[r2SCAN+SOC] La2PtZn [Amm2]: density of states within about 0.2 eV of the Fermi energy = 0.857 states/eV per atom, average band velocity magnitude at EF = 2.894 10⁵ m/s